| crystal | symmetry | system | theory | result |
|---|---|---|---|---|
| Hf₂FeCuO₆ | P2₁/c | - | r²SCAN+U | density 7.53 g/cm³; energy above competing phases 85 meV/atom |
| Lu₄O₅ | C2/m | - | r2SCAN | density 9.78 g/cm³; energy above competing phases 84 meV/atom; cohesive energy 6.99 eV/atom |
| NH₄CuF₃ | Fdd2 | - | r²SCAN+rVV10 | density 2.99 g/cm³; energy above competing phases 30 meV/atom; cohesive energy 3.56 eV/atom |
| Nb₄ZrN₆ | P6₃22 | without spin polarization | r2SCAN | density 7.23 g/cm³; cohesive energy 6.92 eV/atom; states at Fermi level 0.036 per eV per atom |
| Ga₇B₃ | P2₁/m | - | r2SCAN | density 5.27 g/cm³; energy above competing phases 80 meV/atom; cohesive energy 3.76 eV/atom; states at Fermi level 0.17 per eV per atom |
| V3Fe3Sn4 | P-3m1 | - | r2SCAN | density 7.71 g/cm³; energy above competing phases 118 meV/atom; cohesive energy 4.08 eV/atom; states at Fermi level 0.42 per eV per atom |
| MoVScO₇ | P1̄ | - | r²SCAN+rVV10 | density 3.42 g/cm³; cohesive energy 6.23 eV/atom |
| GeIrF₈ | P2₁2₁2 | - | r²SCAN+rVV10 | density 5.80 g/cm³; energy above competing phases 7 meV/atom; cohesive energy 3.95 eV/atom |